First-principles data

monoclinic zirconia [P2₁/c, #14], Ge-Sr pair (Ge_Zr–Sr_Zr), charge -1, spin 1/2, about C1 symmetry, nucleus: O with 1 O at 2.12 Å and 3 Zr at 2.13 to 2.16 Å, with the most spin | HSE06 (remark: this charge is never the stable one) | principal ¹⁷O hyperfine value (smallest in size): 9.61 MHz | principal ¹⁷O hyperfine value (middle in size): 9.92 MHz | principal ¹⁷O hyperfine value (largest in size): -236 MHz | core-polarization part of the isotropic ¹⁷O hyperfine coupling: 70.5 MHz
HfO2 [Pca21], Si on Hf's site next to interstitial O, charge +1, spin 1/2, about C1 symmetry, nucleus: O with 4 Hf at 2.10 to 2.27 Å, 3.47 Å from the atom with the most spin | HSE06 (remark: the electron may be partly the host's own) | principal ¹⁷O hyperfine value (smallest in size): -3.25 MHz | principal ¹⁷O hyperfine value (middle in size): -3.29 MHz | principal ¹⁷O hyperfine value (largest in size): -18.2 MHz | core-polarization part of the isotropic ¹⁷O hyperfine coupling: 3.98 MHz